Simulation summary

Task: estimate the HSE06 on r2SCAN geometries result for an O atom (bonded to 2 In and 1 Ga; 3.51 Å from the defect) at interstitial H (charge +1; as a hydroxyl; nearest metals Ga at 2.4 Å, In at 2.7 Å, Ga at 2.8 Å, Zn at 2.9 Å and Ga at 2.9 Å) in low-density a-InGaZnO4 model with ρ = 5.53 g·cm⁻³ (remark: such values missed their lab check; a learned potential made the glass).
Answer: C_Q(¹⁷O) 4.79 MHz